First-principles data

SrCaGaGe in No. 38 by r2SCAN (remark: metallic, and in good metals electrons carry most of the heat) => K/G 1.29, longitudinal sound velocity vL 4.57 km/s, transverse wave speed cT 2.82 km/s, Debye-averaged speed of sound 3.11 km/s, TD 306 K, minimum lattice thermal conductivity κ_min 0.62 W/m·K
V2Mn3CoGa2 in No. 160 by r2SCAN (remark: metallic, and in good metals electrons carry most of the heat) => K/G 2.08, longitudinal sound velocity vL 5.07 km/s, transverse wave speed cT 2.74 km/s, Debye-averaged speed of sound 3.06 km/s, TD 384 K, minimum lattice thermal conductivity κ_min 1.0 W/m·K
La12Fe6Sn in Im-3 by r2SCAN (remark: metallic, and in good metals electrons carry most of the heat) => K/G 2.69, longitudinal sound velocity vL 2.94 km/s, transverse wave speed cT 1.46 km/s, Debye-averaged speed of sound 1.64 km/s, TD 159 K, minimum lattice thermal conductivity κ_min 0.35 W/m·K
CaAuInGa in C2/m by r2SCAN (remark: metallic, and in good metals electrons carry most of the heat) => K/G 1.73, longitudinal sound velocity vL 3.86 km/s, transverse wave speed cT 2.21 km/s, Debye-averaged speed of sound 2.45 km/s, TD 262 K, minimum lattice thermal conductivity κ_min 0.59 W/m·K